DFT results

NH2- and H-passivated Si(100)-2×1 (one of each per dimer, NH2 lining one side of the row and H the other), surface Si atom (bonded to H and 2 Si, and to C of the adsorbate; 1.6 Å below the adsorbate-free surface's top heavy atom) beside reacted acetic acid (inserted into a surface Si-Si bond), coverage 0.85 per nm² by r2SCAN ΔSCF on r2SCAN+rVV10 geometries (remark: other products may be lower) => Si 2p3/2 core-level binding energy (CLBE, from the surface's pre-adsorption vacuum level, aligned to one measured peak) 103.79 eV, Si 2p3/2 binding energy shift relative to the substrate peak 0.54 eV, initial-state term of ΔEB(Si 2p3/2) relative to the substrate line 0.09 eV, ΔBE_final(Si 2p3/2) vs. substrate peak 0.45 eV